Computed values

According to r2SCAN meta-GGA, Cs3SrCd2F9 (space group P-3m1) has a m_e* of 0.52 m_0.
According to r2SCAN+rVV10, ZnCaK₂As₂ (space group Ibam) has a m_e* of 0.22 m_0.
According to r2SCAN meta-GGA, RhLi₂Cl₆ (space group P2₁/c) has a m_e* of 21.00 m_0.
At the r2SCAN meta-GGA level, Al₂AuCuO₄ (space group P6̄m2) shows a m_e* of 0.79 m_0.
According to r2SCAN meta-GGA, TlLa(SeO3)2 (space group C2/c) has a m_e* of 1.40 m_0.
According to r2SCAN+rVV10, RbCdScCl6 (space group P-31c) has a m_e* of 4.00 m_0.
At the r2SCAN meta-GGA level, V₃S₅ (space group P1) shows a m_e* of 3.80 m_0.
According to r2SCAN+rVV10, C22H24Er2O16 (space group P-1) has a m_e* of 26.00 m_0.
According to r2SCAN+rVV10, Ba₂Br₃Cl (space group Pn3̄m) has a m_e* of 0.77 m_0.
At the r2SCAN+rVV10 level, Ba₄AsS₂Br (space group P2/m) shows a m_e* of 0.43 m_0.
At the r2SCAN+rVV10 level, (C4H6O2N2)(C4H4O4) (space group P-1) shows a m_e* of 2.10 m_0.
At the r2SCAN meta-GGA level, SnHg₃S₂F₆ (space group P3̄m1) shows a m_e* of 0.69 m_0.
According to r2SCAN+U, Cr₂AmP₄O₁₄ (space group P1̄) has a m_e* of 11.00 m_0.
At the r2SCAN meta-GGA level, Li3Bi2NpSe6 (space group C2/m) shows a m_e* of 0.71 m_0.
According to r2SCAN+rVV10, ScHgF₅ (space group Immm) has a m_e* of 0.71 m_0.
According to r2SCAN+rVV10, ThAuRbS₃ (space group Cmcm) has a m_e* of 0.50 m_0.
According to r2SCAN meta-GGA, CsAgAc2F8 (space group P2/m) has a m_e* of 0.74 m_0.
At the r2SCAN meta-GGA level, CdRuLi₂H₆ (space group Cm) shows a m_e* of 0.89 m_0.
According to r2SCAN+rVV10, PuNa₂Rb₂Se₄ (space group C2/m) has a m_e* of 17.00 m_0.
At the r2SCAN+rVV10 level, BiKGeS₃ (space group P2₁/m) shows a m_e* of 0.43 m_0.
According to r2SCAN+rVV10, HgAu2Te2 (space group C2/m) has a m_e* of 0.10 m_0.
According to r2SCAN+U+rVV10, Ti₂I₂BrCl (space group Pmn2₁) has a m_e* of 10.00 m_0.
According to r2SCAN+U, V₃Mg₂Ca₃O₁₂ (space group I4₁/acd) has a m_e* of 21.00 m_0.
According to r2SCAN+rVV10, Pb₃Po₂Br₂ (space group C2/m) has a m_e* of 0.22 m_0.